Simulation summary

Crystal  Symmetry  Method  Volume [Å³ per atom]
orthorhombic IrCuMo4WTa  Pmm2  r²SCAN  15.3